{"formula": "TaHfO4 (101) surface", "sg": "P4/mmm", "case": "8.6 Å film", "xc": "SevenNet-l3i5 (machine-learned potential)", "surface energy γ [J/m2]": 0.9}